Calculated properties

Compound, Space group, Theory, Volume-normalised absorption cross-section of a small spherical particle in water over 400–700 nm [μm²/μm³], Volume-normalised absorption cross-section of a small spherical particle in water over 700–1350 nm [μm²/μm³]
Sc3Pd3Zn2, P63/mcm, r2SCAN meta-GGA, 24, 4.2